compound  space group  case  theory  remark  result
hexagonal lanthanum oxide  P-3m1, trigonal  carbon-for-oxygen substitution, overall spin moment 1 μB when the defect charge is +3, 2 μB when it is +2, metastable arrangement when it is +3  HISS  one charge is never the lowest (negative U); such barriers missed their lab check, and real ones can be far lower  Marcus electron-capture barrier, q = +3 0.91 eV
rutile titanium dioxide  P42/mnm, tetragonal  iridium-for-titanium substitution, M_tot = 2 μ_B at q = +3, M_tot = 3 μ_B at q = +2  HISS  the spin is unsure; the carrier changes its orbital on the way; depends on the cell's size; the host also self-traps holes; such barriers missed their lab check, and real ones can be far lower  nonradiative hole capture barrier in the Marcus approximation, charge state +2 before capture 0.03 eV
theta-alumina  C2/m, monoclinic  nitrogen-for-oxygen substitution, O site surrounded by 4 Al atoms averaging 1.93 Å away, m_tot(q = 0) = 1 μB, m_tot(q = -1) = 0 μB, q = 0 not in its ground-state configuration  DFT-r2SCAN  from an extrapolated curve; such barriers missed their lab check, and real ones can be far lower  Marcus electron-capture barrier, q = 0 1.59 eV; ΔEb for hole capture, q = -1 (classical, from potential energy curves along the configuration coordinate) 0.00 eV; nonradiative hole capture barrier in the Marcus approximation, charge state -1 before capture 0.01 eV
β-gallium oxide  C2/m, monoclinic  selenium-for-oxygen substitution, O site surrounded by 3 Ga atoms averaging 1.91 Å away, m_tot(q = +4) = 0 μB, m_tot(q = +3) = 1 μB, q = +4 not in its ground-state configuration  DD-r2SCAN  it has rearranged away from the named sites; a lower electronic state was found; one charge is never the lowest (negative U); an unsure charge correction; the carrier changes its orbital on the way; such barriers missed their lab check, and real ones can be far lower  Marcus electron-capture barrier, q = +4 0.10 eV
wurtzite ZnO  P63mc  F on O's site next to interstitial H, net spin 1 μB at charge +1 and 0 μB at charge 0  DFT-r2SCAN  one charge is never the lowest (negative U); the pair isn't bound at some charges; one vibration describes it poorly; from an extrapolated curve; such barriers missed their lab check, and real ones can be far lower  Marcus electron-capture barrier, q = +1 0.01 eV; nonradiative hole capture barrier in the Marcus approximation, charge state 0 before capture 0.05 eV
3C-SiC  F-43m  F on C's site, net spin 0 μB at charge +3 and 1 μB at charge +2  DD-r2SCAN  such barriers missed their lab check, and real ones can be far lower  Marcus electron-capture barrier, q = +3 1.60 eV; ΔEb for hole capture, q = +2 (classical, from potential energy curves along the configuration coordinate) 0.92 eV; nonradiative hole capture barrier in the Marcus approximation, charge state +2 before capture 1.53 eV
diamond cubic silicon  -  aluminum-selenium pair (Al_Si–Se_Si), M_tot = 0 μ_B at q = +1, M_tot = 1 μ_B at q = 0  HISS  such barriers missed their lab check, and real ones can be far lower  Marcus electron-capture barrier, q = +1 0.14 eV
bixbyite In2O3  Ia-3  Re on In's site, on the In site with 6 O neighbours at a mean 2.18 Å, net spin 2 μB at charge +2 and 3 μB at charge +1, in a metastable form at charge +2  HISS  the host also self-traps holes; such barriers missed their lab check, and real ones can be far lower  nonradiative hole capture barrier in the Marcus approximation, charge state +1 before capture 0.27 eV
monoclinic hafnium oxide  -  scandium-copper pair (Sc_Hf–Cu_i), M_tot = 1 μ_B at q = +1, M_tot = 0 μ_B at q = 0  DFT-r2SCAN  the host also self-traps holes; such barriers missed their lab check, and real ones can be far lower  nonradiative hole capture barrier in the Marcus approximation, charge state 0 before capture 0.09 eV
HZO  Pc, monoclinic  carbon-for-oxygen substitution, O site, 2 Hf + 2 Zr neighbours at a mean 2.19 Å, net moment 1 μB at charge -1 and 0 μB at charge -2  DD-r2SCAN  one charge is never the lowest (negative U); the host also self-traps holes; such barriers missed their lab check, and real ones can be far lower  nonradiative hole capture barrier in the Marcus approximation, charge state -2 before capture 1.28 eV
m-zirconia  -  nitrogen interstitial, M_tot = 0 μ_B at q = +3, M_tot = 1 μ_B at q = +2  DD-r2SCAN  such barriers missed their lab check, and real ones can be far lower  Marcus electron-capture barrier, q = +3 1.96 eV
zinc-blende SiGe  F-43m, cubic  boron-vacancy pair (B_Si–V_Si), chemically ordered alloy, total spin moment of 2 μ_B in the -1 charge state and 1 μ_B in the -2 charge state  DD-r2SCAN  the spin is unsure; the pair isn't bound at some charges; other motions may carry the capture; such barriers missed their lab check, and real ones can be far lower  nonradiative hole capture barrier in the Marcus approximation, charge state -2 before capture 0.72 eV
zinc-blende boron nitride  -  silicon-for-boron substitution, M_tot = 1 μ_B at q = 0, M_tot = 0 μ_B at q = -1  DD-r2SCAN  one charge is never the lowest (negative U); the carrier changes its orbital on the way; from an extrapolated curve; such barriers missed their lab check, and real ones can be far lower  Marcus electron-capture barrier, q = 0 0.47 eV; nonradiative hole capture barrier in the Marcus approximation, charge state -1 before capture 0.69 eV
zinc-blende gallium arsenide  -  platinum interstitial, M_tot = 1 μ_B at q = +1, M_tot = 0 μ_B at q = 0  DD-r2SCAN  from an extrapolated curve; such barriers missed their lab check, and real ones can be far lower  Marcus electron-capture barrier, q = +1 0.89 eV; ΔEb for hole capture, q = 0 (classical, from potential energy curves along the configuration coordinate) 0.02 eV; nonradiative hole capture barrier in the Marcus approximation, charge state 0 before capture 0.00 eV
zinc-blende GaP  F-43m  Os on Ga's site, net spin 1 μB at charge 0 and 2 μB at charge -1  HISS  the spin is unsure; such barriers missed their lab check, and real ones can be far lower  Marcus electron-capture barrier, q = 0 0.58 eV